Relaxed structures from a DFT study of Ge on Si's site at the C core of the Frank partial of vacancy type in SiC (P63mc)

They can include metastable forms and reference structures, such as a clean host or a free molecule. Learned potentials proposed many of the starting structures, and made any amorphous part.

The defect in the dipole's cell (C360GeSi359, charge +2), relaxed in r2SCAN:
720
Lattice="15.9459 -19.0004 0.0069 16.0182 19.0004 0.1043 0 0 12.3107" pbc="T T T"
Si 17.69 -13.536 0.029
C 17.711 -11.623 0.041
C 15.941 -9.072 0.034
Si 5.33 3.016 0.038
Si 21.258 -10.864 0.066
C 21.256 -8.985 0.064
Si 19.476 -8.424 0.056
Si 24.802 -8.038 0.07
C 19.49 -6.541 0.068
Si 15.998 -5.934 0.054
Si 21.245 -5.86 0.075
C 16.052 -4.064 0.08
C 21.264 -3.996 0.09
Si 12.587 -3.362 0.06
Si 17.814 -3.438 0.094
C 17.892 -1.565 0.129
C 12.734 -1.533 0.126
Si 11.038 -0.906 0.149
Si 16.157 -0.939 0.126
Si 21.368 -0.911 0.142
Si 14.393 1.544 0.149
C 8.963 2.844 0.114
C 14.286 3.402 0.128
C 19.486 3.423 0.141
Si 10.731 3.742 0.123
Si 21.242 3.991 0.14
Si 16.03 4.055 0.129
C 5.346 4.936 0.054
C 10.679 5.594 0.104
Si 7.101 5.767 0.082
C 16.004 5.928 0.111
C 21.269 5.852 0.103
Si 12.456 6.372 0.106
Si 17.767 6.573 0.108
C 7.122 7.663 0.074
C 12.467 8.248 0.091
C 17.767 8.467 0.089
Si 10.661 8.682 0.085
Si 15.991 9.079 0.088
C 10.665 10.561 0.069
C 11.048 0.889 0.19
C 16.126 0.926 0.153
Si 19.54 1.553 0.202
C 21.275 0.917 0.291
Si 9.252 1.013 0.264
C 8.043 -3.362 1.333
Si 7.998 -5.261 1.427
Ge 6.205 0.375 1.394
C 25.254 0.463 1.355
C 16.753 -16.743 1.529
C 13.222 -14.037 1.523
Si 15.016 -13.483 1.544
C 9.727 -11.105 1.519
Si 13.283 -10.828 1.544
C 7.949 -8.397 1.49
Si 11.525 -8.166 1.528
C 11.544 -6.286 1.53
C 6.182 -5.672 1.48
Si 9.867 -3.073 1.549
C 2.627 -2.897 1.477
Si 4.45 -2.306 1.464
Si 24.233 -1.103 1.542
C 4.372 -0.359 1.502
Si 0.741 0.333 1.5
Si 27.174 0.532 1.499
Si 2.619 2.905 1.545
C 18.597 -14.179 1.571
Si 20.375 -13.473 1.597
C 15.038 -11.568 1.56
C 20.392 -11.562 1.603
Si 18.598 -10.978 1.585
C 18.601 -9.086 1.59
C 13.273 -8.938 1.551
C 23.928 -8.746 1.609
Si 16.834 -8.453 1.579
Si 22.123 -8.297 1.605
C 16.857 -6.567 1.593
C 22.125 -6.432 1.612
Si 18.622 -5.934 1.608
Si 13.362 -5.85 1.568
Si 23.872 -5.707 1.605
C 18.661 -4.062 1.629
C 13.429 -4 1.598
C 23.852 -3.888 1.6
Si 15.212 -3.427 1.621
Si 20.41 -3.402 1.635
Si 25.503 -2.975 1.598
C 29.109 -2.935 1.583
C 30.867 -0.304 1.585
C 6.298 2.427 1.569
C 27.353 2.52 1.582
Si 29.17 3.029 1.606
Si 8.026 3.332 1.638
Si 23.868 3.8 1.58
C 8.021 5.223 1.627
C 23.925 5.645 1.591
C 13.365 5.833 1.647
C 18.635 5.933 1.65
Si 25.746 5.998 1.609
Si 9.774 6.1 1.639
Si 15.124 6.535 1.647
Si 20.41 6.509 1.64
C 9.796 7.978 1.626
Si 7.982 8.381 1.614
C 15.122 8.421 1.63
C 20.415 8.393 1.62
Si 23.991 8.713 1.605
Si 13.33 8.94 1.627
Si 18.655 9.08 1.624
C 13.321 10.839 1.611
C 18.646 10.983 1.61
Si 11.513 11.298 1.606
Si 22.208 11.41 1.602
Si 16.86 11.634 1.609
C 11.5 13.212 1.596
C 16.847 13.558 1.596
Si 13.219 14.087 1.591
Si 18.642 14.175 1.592
Si 14.963 16.755 1.582
C 15.308 -1.562 1.66
C 20.503 -1.542 1.673
C 10.048 -1.239 1.712
Si 13.59 -0.931 1.667
Si 18.747 -0.936 1.674
C 13.575 0.913 1.692
C 18.697 0.928 1.728
Si 11.844 1.493 1.713
Si 16.962 1.561 1.696
C 11.67 3.304 1.667
C 16.889 3.437 1.671
C 22.084 3.361 1.684
Si 13.409 3.985 1.665
Si 18.637 4.057 1.675
C 8.852 -0.231 1.838
Si 22.164 1.517 1.87
C 7.544 -0.728 2.207
Si 7.242 -2.571 2.842
Si 24.471 1.276 2.838
C 14.023 -16.689 3.041
Si 8.859 -7.875 3.026
C 8.86 -5.982 2.987
Si 5.333 -4.946 3.018
C 5.38 -2.969 2.989
C 1.684 -0.314 3.039
Si 15.846 -16.088 3.066
C 15.899 -14.166 3.084
Si 17.691 -13.539 3.106
Si 12.371 -13.3 3.062
C 17.711 -11.626 3.119
C 12.381 -11.389 3.078
Si 15.936 -10.965 3.103
Si 21.26 -10.868 3.144
Si 10.635 -10.581 3.06
C 15.941 -9.073 3.112
C 21.257 -8.987 3.141
C 10.609 -8.693 3.061
Si 14.186 -8.374 3.096
Si 19.477 -8.426 3.134
Si 24.802 -8.038 3.148
C 14.214 -6.498 3.108
C 19.49 -6.542 3.146
C 24.806 -6.169 3.143
Si 15.998 -5.934 3.132
Si 10.69 -5.609 3.065
Si 26.526 -5.268 3.141
C 10.755 -3.746 3.092
Si 12.592 -3.365 3.138
Si 23 -3.314 3.137
C 26.498 -3.34 3.135
Si 28.156 -2.334 3.116
C 23.162 -1.418 3.111
C 28.049 -0.27 3.064
Si 3.496 0.335 3.058
Si 29.938 0.358 3.114
C 3.552 2.261 3.084
Si 5.34 2.975 3.116
C 24.687 3.094 3.1
Si 26.532 3.324 3.127
C 5.358 4.906 3.131
C 26.592 5.245 3.147
Si 23.068 6.326 3.14
C 23.073 8.2 3.143
C 10.665 10.56 3.147
C 21.309 10.849 3.144
Si 14.177 11.552 3.147
Si 19.545 11.591 3.146
C 14.152 13.494 3.132
C 19.544 13.52 3.132
Si 15.932 14.189 3.132
C 15.903 16.121 3.122
Si 17.721 16.755 3.125
Si 21.245 -5.86 3.152
C 16.053 -4.064 3.158
C 21.263 -3.996 3.168
Si 17.815 -3.438 3.172
C 17.893 -1.566 3.207
C 12.75 -1.537 3.207
Si 11.059 -0.909 3.232
Si 16.159 -0.94 3.204
Si 21.367 -0.911 3.22
C 16.131 0.926 3.233
Si 14.4 1.543 3.228
C 8.964 2.835 3.189
C 14.287 3.402 3.207
C 19.485 3.423 3.219
Si 10.734 3.741 3.201
Si 21.242 3.991 3.217
Si 16.03 4.055 3.207
C 10.679 5.593 3.182
Si 7.106 5.759 3.16
C 16.005 5.928 3.189
C 21.268 5.852 3.181
Si 12.457 6.372 3.184
Si 17.768 6.573 3.186
C 7.123 7.657 3.153
C 12.467 8.248 3.169
C 17.767 8.467 3.167
Si 10.661 8.682 3.163
Si 21.321 8.954 3.155
Si 15.991 9.079 3.166
C 15.977 10.983 3.151
C 11.06 0.888 3.261
Si 19.539 1.552 3.28
C 21.273 0.917 3.368
Si 9.263 1.005 3.351
C 8.057 -3.391 4.412
C 25.254 0.463 4.432
Si 8.005 -5.277 4.508
Si 4.471 -2.293 4.542
C 16.76 -16.743 4.606
C 18.6 -14.183 4.647
C 13.222 -14.037 4.601
Si 15.016 -13.483 4.621
C 15.038 -11.568 4.637
C 9.727 -11.105 4.596
Si 13.283 -10.828 4.621
C 13.274 -8.939 4.628
C 7.95 -8.397 4.569
Si 11.525 -8.168 4.606
C 11.545 -6.289 4.608
Si 13.363 -5.851 4.646
C 6.185 -5.674 4.559
Si 9.871 -3.069 4.622
C 2.641 -2.885 4.554
Si 24.233 -1.103 4.619
C 4.43 -0.322 4.599
Si 0.757 0.334 4.578
Si 27.174 0.532 4.576
Si 2.626 2.902 4.626
Si 20.381 -13.484 4.673
C 20.394 -11.569 4.677
Si 18.599 -10.981 4.662
C 18.602 -9.088 4.667
C 23.928 -8.747 4.686
Si 16.834 -8.454 4.656
Si 22.123 -8.297 4.682
C 16.856 -6.567 4.671
C 22.126 -6.433 4.689
Si 18.622 -5.934 4.686
Si 23.873 -5.707 4.682
C 18.661 -4.063 4.707
C 13.431 -4.002 4.677
C 23.851 -3.888 4.678
Si 15.213 -3.428 4.699
Si 20.41 -3.402 4.713
Si 25.503 -2.975 4.675
C 29.111 -2.933 4.66
C 15.313 -1.563 4.74
Si 13.597 -0.932 4.746
C 30.877 -0.303 4.66
Si 6.143 0.416 4.715
C 6.294 2.343 4.661
C 27.353 2.521 4.66
Si 29.17 3.029 4.683
Si 8.024 3.31 4.722
C 11.669 3.303 4.747
C 16.889 3.437 4.75
Si 23.868 3.8 4.658
Si 13.409 3.984 4.744
C 8.017 5.207 4.705
C 23.925 5.646 4.669
C 13.365 5.833 4.726
C 18.635 5.933 4.728
Si 25.745 5.998 4.687
Si 9.773 6.095 4.717
Si 15.123 6.535 4.725
Si 20.41 6.51 4.717
C 9.795 7.974 4.704
Si 7.982 8.379 4.691
C 15.122 8.421 4.708
C 20.415 8.394 4.698
Si 23.991 8.713 4.683
Si 13.33 8.94 4.705
Si 18.656 9.081 4.702
C 13.321 10.839 4.689
C 18.647 10.984 4.688
Si 11.514 11.298 4.684
Si 22.208 11.409 4.68
Si 16.863 11.637 4.687
C 11.501 13.212 4.673
C 16.851 13.563 4.673
Si 13.22 14.088 4.669
Si 18.649 14.182 4.67
Si 14.967 16.757 4.66
C 20.502 -1.542 4.752
C 10.035 -1.229 4.776
Si 18.746 -0.937 4.753
C 13.578 0.912 4.77
C 18.697 0.928 4.807
Si 11.847 1.492 4.791
Si 16.962 1.561 4.777
C 22.084 3.361 4.761
Si 18.637 4.057 4.753
C 8.839 -0.174 4.903
Si 22.164 1.517 4.947
C 7.47 -0.703 5.168
Si 7.231 -2.543 5.865
Si 24.471 1.276 5.915
C 14.024 -16.689 6.117
Si 15.847 -16.087 6.142
Si 12.371 -13.3 6.139
Si 10.636 -10.582 6.138
C 10.609 -8.693 6.14
Si 8.859 -7.877 6.106
C 8.862 -5.985 6.069
Si 10.691 -5.611 6.141
Si 5.334 -4.941 6.095
C 5.381 -2.966 6.065
C 1.693 -0.312 6.122
C 28.049 -0.27 6.14
C 15.899 -14.165 6.16
Si 17.691 -13.538 6.183
C 17.711 -11.626 6.195
C 12.381 -11.389 6.156
Si 15.936 -10.965 6.18
Si 21.26 -10.868 6.218
C 15.941 -9.073 6.189
C 21.257 -8.987 6.217
Si 14.186 -8.374 6.174
Si 19.477 -8.426 6.211
Si 24.802 -8.038 6.225
C 14.213 -6.498 6.187
C 19.491 -6.542 6.223
C 24.806 -6.169 6.22
Si 15.998 -5.934 6.21
Si 21.245 -5.86 6.23
Si 26.526 -5.268 6.218
C 16.052 -4.064 6.237
C 21.263 -3.997 6.245
C 10.756 -3.747 6.166
Si 12.593 -3.365 6.215
Si 23 -3.314 6.215
C 26.497 -3.34 6.212
Si 28.156 -2.334 6.193
C 23.162 -1.418 6.189
Si 3.51 0.34 6.162
Si 29.938 0.358 6.188
C 3.555 2.265 6.171
Si 5.347 2.971 6.217
C 24.687 3.094 6.178
Si 26.532 3.324 6.205
C 5.359 4.904 6.207
C 26.592 5.245 6.225
Si 7.106 5.757 6.237
Si 23.068 6.327 6.218
C 7.124 7.656 6.229
C 12.466 8.247 6.247
C 23.073 8.201 6.221
C 17.767 8.467 6.244
Si 10.66 8.681 6.24
Si 21.321 8.955 6.233
Si 15.991 9.08 6.244
C 10.665 10.56 6.224
C 21.309 10.849 6.222
C 15.978 10.984 6.228
Si 14.178 11.552 6.224
Si 19.546 11.593 6.224
C 14.153 13.495 6.21
C 19.546 13.522 6.21
Si 15.934 14.191 6.21
C 15.907 16.123 6.2
Si 17.727 16.759 6.204
Si 17.814 -3.438 6.251
C 17.892 -1.565 6.287
C 12.749 -1.537 6.282
Si 11.059 -0.908 6.296
Si 16.157 -0.94 6.285
Si 21.367 -0.911 6.298
C 11.061 0.888 6.337
C 16.127 0.926 6.313
Si 14.395 1.543 6.31
C 8.96 2.835 6.275
C 14.286 3.401 6.286
C 19.486 3.423 6.297
Si 10.73 3.739 6.282
Si 21.242 3.991 6.295
Si 16.03 4.055 6.286
C 10.678 5.592 6.261
C 16.004 5.928 6.266
C 21.269 5.852 6.259
Si 12.456 6.371 6.261
Si 17.767 6.573 6.263
C 21.274 0.917 6.446
Si 9.263 1.001 6.386
Si 19.54 1.553 6.358
C 8.051 -3.37 7.476
C 25.254 0.463 7.509
C 7.949 -8.397 7.648
C 6.183 -5.671 7.636
Si 8 -5.268 7.58
C 2.641 -2.884 7.634
Si 4.471 -2.281 7.624
C 16.755 -16.742 7.682
C 18.597 -14.178 7.724
C 13.222 -14.037 7.678
Si 15.017 -13.482 7.698
Si 20.376 -13.474 7.746
C 15.038 -11.568 7.714
C 9.727 -11.105 7.674
Si 18.598 -10.978 7.738
Si 13.283 -10.828 7.699
C 18.601 -9.086 7.745
C 13.273 -8.938 7.706
Si 16.834 -8.453 7.734
Si 11.525 -8.166 7.684
C 16.856 -6.567 7.749
C 11.542 -6.285 7.688
Si 13.361 -5.85 7.725
Si 9.873 -3.08 7.697
C 29.11 -2.934 7.737
Si 24.233 -1.103 7.697
C 4.428 -0.324 7.705
C 30.869 -0.303 7.734
Si 0.743 0.334 7.651
Si 27.175 0.532 7.653
C 27.353 2.521 7.737
Si 2.621 2.907 7.706
Si 23.869 3.8 7.735
C 23.925 5.646 7.747
Si 13.22 14.087 7.746
Si 18.649 14.184 7.748
Si 14.965 16.756 7.735
C 20.392 -11.563 7.751
C 23.928 -8.746 7.763
Si 22.123 -8.297 7.759
C 22.125 -6.433 7.767
Si 18.622 -5.934 7.763
Si 23.872 -5.707 7.759
C 18.661 -4.063 7.785
C 13.427 -3.999 7.758
C 23.852 -3.888 7.755
Si 15.21 -3.427 7.779
Si 20.41 -3.402 7.791
Si 25.503 -2.975 7.753
C 15.304 -1.561 7.821
C 20.503 -1.542 7.83
C 10.045 -1.244 7.847
Si 13.584 -0.932 7.828
Si 18.747 -0.936 7.831
C 6.292 2.394 7.765
Si 29.17 3.029 7.76
Si 8.013 3.32 7.802
C 11.665 3.301 7.827
C 16.89 3.437 7.827
C 22.084 3.361 7.839
Si 13.407 3.983 7.822
Si 18.638 4.057 7.831
C 8.017 5.216 7.785
C 13.363 5.832 7.803
C 18.635 5.933 7.805
Si 25.746 5.998 7.765
Si 9.771 6.098 7.795
Si 15.123 6.535 7.802
Si 20.41 6.51 7.795
C 9.795 7.976 7.781
Si 7.982 8.381 7.768
C 15.121 8.42 7.785
C 20.415 8.394 7.776
Si 23.991 8.713 7.761
Si 13.329 8.94 7.782
Si 18.655 9.081 7.779
C 13.321 10.839 7.765
C 18.647 10.984 7.765
Si 11.513 11.298 7.761
Si 22.208 11.41 7.758
Si 16.862 11.637 7.764
C 11.5 13.212 7.75
C 16.851 13.563 7.751
C 8.845 -0.252 7.893
C 13.566 0.912 7.854
C 18.697 0.928 7.885
Si 11.83 1.489 7.871
Si 16.963 1.561 7.854
Si 22.164 1.517 8.025
C 7.538 -0.701 8.225
Si 6.106 0.491 8.173
Si 7.24 -2.575 8.965
Si 24.472 1.276 8.993
C 8.856 -5.974 9.147
C 5.381 -2.962 9.146
C 14.022 -16.689 9.195
Si 15.844 -16.087 9.22
C 15.898 -14.165 9.238
Si 12.371 -13.3 9.217
C 12.381 -11.388 9.233
Si 10.635 -10.58 9.216
C 10.607 -8.691 9.218
Si 8.857 -7.872 9.184
Si 10.687 -5.606 9.223
Si 5.331 -4.942 9.174
C 1.652 -0.314 9.194
C 28.047 -0.271 9.217
Si 3.451 0.325 9.229
C 3.544 2.268 9.247
Si 17.69 -13.536 9.261
C 17.711 -11.623 9.273
Si 15.936 -10.964 9.258
Si 21.258 -10.865 9.296
C 15.941 -9.072 9.267
C 21.256 -8.985 9.295
Si 14.186 -8.374 9.251
Si 19.476 -8.425 9.289
Si 24.802 -8.038 9.302
C 14.213 -6.498 9.265
C 19.49 -6.541 9.301
C 24.805 -6.169 9.298
Si 15.998 -5.934 9.288
Si 21.245 -5.86 9.307
Si 26.526 -5.268 9.296
C 16.052 -4.064 9.314
C 21.264 -3.996 9.323
C 10.745 -3.74 9.253
Si 12.584 -3.363 9.296
Si 17.814 -3.438 9.328
Si 23 -3.314 9.292
C 26.497 -3.34 9.29
Si 28.155 -2.335 9.27
C 23.163 -1.418 9.266
Si 29.934 0.358 9.266
Si 5.334 3.027 9.292
C 24.688 3.093 9.255
Si 26.532 3.323 9.282
C 5.346 4.94 9.288
C 26.593 5.245 9.303
C 10.676 5.593 9.338
Si 7.103 5.767 9.315
C 16.004 5.928 9.344
C 21.269 5.852 9.336
Si 23.068 6.326 9.296
Si 12.455 6.371 9.339
Si 17.767 6.573 9.341
C 7.123 7.662 9.307
C 12.466 8.247 9.324
C 23.073 8.201 9.299
C 17.767 8.467 9.322
Si 10.66 8.682 9.318
Si 21.32 8.955 9.31
Si 15.991 9.079 9.321
C 10.665 10.56 9.302
C 21.308 10.85 9.299
C 15.977 10.983 9.305
Si 14.177 11.552 9.301
Si 19.545 11.592 9.301
C 14.151 13.493 9.287
C 19.544 13.522 9.288
Si 15.93 14.189 9.287
C 15.899 16.119 9.276
Si 17.715 16.756 9.279
C 17.891 -1.565 9.363
C 12.725 -1.532 9.366
Si 11.024 -0.914 9.394
Si 16.157 -0.939 9.361
Si 21.368 -0.911 9.375
C 11.015 0.881 9.416
C 16.127 0.926 9.389
Si 14.395 1.544 9.385
Si 19.541 1.553 9.435
C 8.949 2.839 9.35
C 14.287 3.402 9.363
C 19.486 3.423 9.375
Si 10.727 3.74 9.358
Si 21.243 3.991 9.373
Si 16.03 4.055 9.363
C 21.275 0.917 9.524
Si 9.214 1.007 9.512
C 8.035 -3.355 10.572
Si 6.077 0.459 10.606
C 25.254 0.463 10.587
C 7.948 -8.396 10.724
C 6.18 -5.672 10.715
Si 7.994 -5.261 10.664
C 2.628 -2.891 10.708
Si 4.45 -2.282 10.703
Si 0.731 0.333 10.732
Si 27.174 0.532 10.731
C 16.751 -16.742 10.761
C 18.595 -14.176 10.803
C 13.222 -14.037 10.756
Si 15.016 -13.482 10.776
Si 20.371 -13.461 10.829
C 15.038 -11.568 10.792
C 20.389 -11.554 10.833
C 9.727 -11.105 10.752
Si 18.596 -10.975 10.817
Si 13.283 -10.828 10.777
C 18.6 -9.084 10.823
C 13.273 -8.938 10.784
C 23.928 -8.745 10.842
Si 16.833 -8.452 10.812
Si 22.122 -8.297 10.838
Si 11.524 -8.166 10.761
C 16.856 -6.566 10.826
C 22.125 -6.432 10.845
C 11.543 -6.286 10.764
Si 18.622 -5.933 10.841
Si 13.361 -5.85 10.802
Si 23.872 -5.707 10.837
C 13.427 -3.999 10.833
C 23.852 -3.888 10.833
Si 9.854 -3.061 10.787
Si 25.503 -2.975 10.831
C 29.107 -2.935 10.815
Si 24.233 -1.103 10.774
C 4.355 -0.333 10.769
C 30.861 -0.304 10.815
C 6.268 2.418 10.836
C 27.353 2.52 10.815
Si 2.617 2.907 10.782
Si 29.17 3.028 10.838
Si 23.869 3.8 10.813
C 23.925 5.645 10.824
Si 25.746 5.999 10.842
Si 7.981 8.383 10.846
Si 23.991 8.714 10.838
C 13.321 10.838 10.843
C 18.646 10.983 10.842
Si 11.513 11.298 10.839
Si 22.208 11.41 10.836
Si 16.861 11.635 10.842
C 11.499 13.212 10.828
C 16.847 13.559 10.828
Si 13.219 14.086 10.823
Si 18.643 14.18 10.825
Si 14.961 16.755 10.814
C 18.662 -4.062 10.862
Si 15.21 -3.427 10.855
Si 20.41 -3.402 10.868
C 15.304 -1.561 10.895
C 20.503 -1.542 10.907
Si 13.585 -0.931 10.901
Si 18.747 -0.936 10.907
C 13.562 0.913 10.922
Si 11.825 1.489 10.946
Si 16.963 1.562 10.93
Si 8 3.323 10.882
C 11.665 3.301 10.899
C 16.89 3.437 10.904
C 22.084 3.361 10.917
Si 13.407 3.983 10.898
Si 18.638 4.057 10.908
C 8.016 5.219 10.862
C 13.363 5.832 10.88
C 18.635 5.933 10.883
Si 9.77 6.099 10.873
Si 15.123 6.535 10.879
Si 20.41 6.51 10.873
C 9.795 7.977 10.859
C 15.121 8.42 10.863
C 20.415 8.394 10.853
Si 13.329 8.94 10.86
Si 18.655 9.08 10.857
C 9.983 -1.22 10.951
C 18.698 0.928 10.962
C 8.764 -0.163 11.096
Si 22.165 1.517 11.103
C 7.368 -0.638 11.444
Si 7.2 -2.529 12.05
Si 24.472 1.276 12.071
C 8.857 -5.976 12.222
C 5.361 -2.977 12.223
C 14.021 -16.69 12.274
Si 15.843 -16.087 12.298
C 15.898 -14.165 12.317
Si 12.371 -13.3 12.295
C 12.381 -11.388 12.311
Si 15.936 -10.964 12.336
Si 10.635 -10.581 12.294
C 10.608 -8.691 12.295
Si 14.186 -8.374 12.329
Si 8.857 -7.873 12.26
C 14.214 -6.498 12.341
Si 10.688 -5.606 12.297
Si 5.326 -4.945 12.251
C 10.749 -3.74 12.323
Si 28.155 -2.335 12.349
C 23.163 -1.418 12.344
C 1.655 -0.315 12.273
C 28.047 -0.271 12.297
Si 3.458 0.327 12.29
Si 29.933 0.357 12.346
C 3.543 2.266 12.324
C 24.688 3.093 12.333
C 24.805 -6.169 12.376
Si 26.526 -5.268 12.374
Si 23 -3.314 12.37
C 26.497 -3.34 12.368
Si 26.532 3.323 12.36
C 26.593 5.245 12.38
Si 23.068 6.326 12.373
C 23.073 8.201 12.376
Si 21.32 8.955 12.388
C 21.308 10.849 12.377
C 15.977 10.982 12.383
Si 14.176 11.551 12.379
Si 19.543 11.59 12.379
C 14.15 13.493 12.365
C 19.54 13.518 12.365
Si 15.929 14.187 12.365
C 15.898 16.118 12.355
Si 17.713 16.754 12.357
